Calculated properties

r2SCAN with HSE06 band edges predicts that Na on Sr's site in SrSeO3 (P21/m) (in the growth that favours it most) (remark: further charges may be stable) has a formation energy E_f of the defect with charge 0 for a Fermi level at the top of the valence band of 1.55 eV and a formation energy E_f of the defect with charge -1 for a Fermi level at the top of the valence band of 2.38 eV.